Formula, Symmetry, System, Functional, Remark, DOS within ~0.4 eV of EF [states/eV per atom]
Ga2Fe2S5, -, "substitutional chromium on the iron site in a sheet, 1-in-8 replacement", r2SCAN, "not the ground state; doubtful: the cells may be in different spin or electronic states, so their differences needn't come from the stated change", 0.431
tetragonal InRh4Mg5, "P4/mmm, tetragonal", "neutral magnesium self-interstitial, simulation box of 40 atoms", r2SCAN, -, 0.437